Calculated properties

ZnNiY2 in #225; r²SCAN; unit cell dimension a: 6.927 Å